First-principles data

r2SCAN predicts that BaCu3O4 [Cmmm] (+4.5% uniaxial strain along [001], other dimensions held) (remark: without LO-TO splitting) has a highest optical phonon frequency at Γ of 593 cm-1.
r2SCAN gives trigonal CsRbLiGaH6 [P3m1, No. 156] (remark: without LO-TO splitting) a highest optical phonon frequency at Γ of 1452 cm-1.
HSE06 predicts that monoclinic Ag2Ga2S3Te [C2, No. 5] (biaxially strained by +0.75% in the (010) plane) (remark: without LO-TO splitting) has a highest optical phonon frequency at Γ of 342 cm-1.
PBEsol predicts that orthorhombic NbCuNi6 [Cmmm, No. 65] (biaxially strained by -3% in the (001) plane) (remark: without LO-TO splitting) has a highest optical phonon frequency at Γ of 311 cm-1.
SevenNet-l3i5 (machine-learned potential) predicts that tetragonal ZrTiCu [P4/mmm, No. 123] (remark: without LO-TO splitting) has a highest optical phonon frequency at Γ of 220 cm-1.
PBEsol gives trigonal La6Cu2SiGeSe14 [P3, No. 143] (-1.2% uniaxial strain parallel to [1-100]) (remark: doubtful: the cell may not be fully relaxed; without LO-TO splitting) a highest optical phonon frequency at Γ of 427 cm-1.
PET-MAD-S 1.6 (machine-learned potential) predicts that stannite-type Cu2ZnGeTe4 (+1.5% uniaxial strain parallel to [100]) (remark: without LO-TO splitting) has a highest optical phonon frequency at Γ of 218 cm-1.
PBEsol predicts that ScGaAl2N4 [Pmm2] (remark: without LO-TO splitting) has a highest optical phonon frequency at Γ of 696 cm-1.